DD-PBE0 on HSE06 geometries predicts that substitutional Sb complexed with substitutional C in diamond cubic elemental silicon (Fd-3m) (charge 0, spin 1/2, about C3v symmetry, nucleus: Si with 4 Si at 2.36 Å, 8.08 Å from the atom with the most spin, mean of 3 alike) (remark: the isotropic part lacks core polarization) has an isotropic ²⁹Si hyperfine coupling a of -21.1 MHz and an axial ²⁹Si hyperfine coupling b (A∥ = a + 2b) of -1.14 MHz.

hybrid DFT (HSE06) predicts that C on Si's site next to a vacancy of Si in 4H-SiC (P63mc) (4H polytype, charge -1, spin 3/2, on the hexagonal site of Si and the quasi-cubic site of Si, about Cs symmetry, nucleus: Si with 4 C at 1.87 to 1.92 Å, 1.88 Å from the atom with the most spin, mean of 2 alike) (remark: the isotropic part lacks core polarization) has an isotropic ²⁹Si hyperfine coupling a of 12.3 MHz and an axial ²⁹Si hyperfine coupling b (A∥ = a + 2b) of 0.28 MHz.